First-principles data

When the reaction Ti(CH3)Cl3* → Ti(CH2)Cl3* + H* on Si/Ti-terminated C54-TiSi2(131) (axes a < b < c) is calculated with r2SCAN+rVV10//rev-vdW-DF2 (remark: this method puts whole depositions too far uphill), the reaction energy at infinite separation of the adsorbed species is -0.37 eV.
When SiHCl₃* scission to SiHCl₂* + Cl* over Ni-terminated δ-phase Ni₂Si (100) (lattice axes b < a < c) carrying 5.7 preadsorbed CO per nm² (slab area 1.05 × 10⁻¹⁴ cm² per cell) is calculated with optB88-vdW//rev-vdW-DF2 (remark: the same calculation in rev-vdW-DF2 missed its lab check on clean surfaces' barriers; the layer rearranges into a higher form than its reference, and a lower one may exist; it may split as it lands; the saddle has no imaginary mode on a rigid slab; the barrier may be too low, as DFT didn't follow the whole path), the activation barrier relative to the adsorbed reactant is 0.49 eV.